| Compound | Symmetry | System | measured | Functional | Remark | Electron band mass [m_e] |
|---|---|---|---|---|---|---|
| tetragonal KGaF₄ (potassium tetrafluorogallate) | I4̄m2, no. 119 | - | - | GGA-PBEsol | - | 0.68 |
| monoclinic In₅AlP₃As₃ | Cm, no. 8 | - | - | GGA-PBEsol | - | 0.03 |
| cubic La₂Zr₂O₇ (lanthanum zirconate) | Fd3̄m, no. 227 | - | - | LAK | - | 1.14 |
| rhombohedral KTaO₃ (potassium tantalate) | R3̄, no. 148 | - | KTaO3 (phase not stated): electron mass = 0.8 m_e (n-type, slightly oxygen-deficient, from transport, transport measurements) | rSCAN | - | 2.45 |
| Cd2ZnCl6 | C2/m | - | - | PBE+D3(BJ) | - | 0.37 |
| Zn2ScGa3O8 | R-3m | - | - | GGA-PBEsol | - | 0.25 |
| orthorhombic Lu₂SO₂ | Ima2, no. 46 | - | - | rVV10 | - | 0.43 |
| monoclinic ZnLi₂SiGeO₆ | P2, no. 3 | - | - | GGA-PBE | - | 0.48 |
| 2H-WSSe | P63mc | sheet, 3 layers | - | r2SCAN meta-GGA | - | 0.33 |
| tetragonal ZrHfGe₂O₈ | I4̄, no. 82 | - | - | GGA-PBE | - | 0.83 |
| rhombohedral B₁₂AsP | R3m, no. 160 | - | - | PBEsol+D3(BJ) | - | 0.35 |
| HfZrSn2S8 | Pm | sheet, 2 layers | - | rev-vdW-DF2 | - | 0.67 |
| monoclinic Sb₂SeSTe | Pm, no. 6 | - | - | r2SCAN+D4 | - | 0.44 |
| monoclinic Be₆Te₅Se | Cm, no. 8 | - | - | DFT-LDA | doubtful | 0.34 |
| 2H-tungsten ditelluride | - | - | - | revPBE | - | 0.43 |
| Ga8Se5Te3 | - | sheet | - | r2SCAN meta-GGA | - | 0.20 |
| orthorhombic sodium lanthanum zirconium oxide (NaLaZr₂O₆) | Imm2, no. 44 | - | - | mBJ | - | 2.40 |
| rhombohedral indium gallium aluminum phosphide (In₂Ga₂AlP₅) | R3m, no. 160 | - | - | DFT-LDA | - | 0.08 |
| Li4C2SO5 | C2 | - | - | GGA-PBE | - | 1.93 |
| Ge2SSe | P21/m | - | - | DFT-LDA | - | 0.24 |
| rhombohedral cadmium magnesium oxide (CdMg₂O₃) | R3, no. 146 | - | - | GGA-PBEsol | - | 0.26 |
| Sb4Se3Te3 | Pm | sheet, 2 layers | - | PBE+D3(BJ) | - | 0.11 |
| YAl5N6 | P2/m | - | - | GGA-PBE | - | 0.44 |
| β-tin nitride | P6₃/m, no. 176 | - | - | r2SCAN meta-GGA | - | 0.11 |
| HfZrSiO6 | P1 | - | - | WC | - | 0.63 |
| BiSbSeTe2 | R3m | - | - | PBE+D3 | doubtful: the gap is so narrow that the bands may be inverted | 0.10 |
| SnGeCSiO8 | Imm2 | - | - | GGA-PBEsol | - | 0.37 |
| rhombohedral Tl₂O (thallium(I) oxide) | R3̄m, no. 166 | - | - | LDA (VWN) | - | 0.13 |
| orthorhombic Cd₃SSeTe | Imm2, no. 44 | - | - | GGA-PBE | - | 0.06 |
| In3Ga2AlP6 | Pm | - | - | revTPSS | - | 0.10 |
| Y4O4TeSe | Cmmm | - | - | DFT-LDA | doubtful | 2.87 |
| Ge3Si3N8 | R-3m | - | - | GGA-PBEsol | - | 0.37 |